Within r2SCAN, β-diplatinum silicide is found to have a mean interband contribution to Im ε between 800 and 2500 nm of 13.7, a volume-normalized absorption cross-section of a small spherical particle in water, averaged over λ = 700–1350 nm of 3.3 μm² per μm³ and a volume-normalized absorption cross-section of a small spherical particle in water, averaged over λ = 400–700 nm of 12.3 μm² per μm³.

RuAl₆Ge₂ [P6̄2m] was studied in r2SCAN, where its mean interband contribution to Im ε between 800 and 2500 nm equals 22.8, its volume-normalized absorption cross-section of a small spherical particle in water, averaged over λ = 700–1350 nm equals 4.3 μm² per μm³ and its volume-normalized absorption cross-section of a small spherical particle in water, averaged over λ = 400–700 nm equals 6.9 μm² per μm³.

Within r2SCAN, Hg₂Tl₃ [I4̄3d] is found to have a mean interband contribution to Im ε between 800 and 2500 nm of 62.4, a volume-normalized absorption cross-section of a small spherical particle in water, averaged over λ = 700–1350 nm of 2.9 μm² per μm³ and a volume-normalized absorption cross-section of a small spherical particle in water, averaged over λ = 400–700 nm of 20.4 μm² per μm³.

UNi₂Si₂ [I4/mmm] was studied in r2SCAN, where its mean interband contribution to Im ε between 800 and 2500 nm equals 36.0, its volume-normalized absorption cross-section of a small spherical particle in water, averaged over λ = 700–1350 nm equals 5.1 μm² per μm³ and its volume-normalized absorption cross-section of a small spherical particle in water, averaged over λ = 400–700 nm equals 19.1 μm² per μm³.